In3NiLa8 (P63mc, No. 186); r2SCAN meta-GGA; resistivity times mean free path along worst axis 62.1 ×10⁻¹⁶ Ω m²
Ag2Ni2La3Si4 (Immm, No. 71); r2SCAN meta-GGA; resistivity times mean free path along worst axis 37.2 ×10⁻¹⁶ Ω m²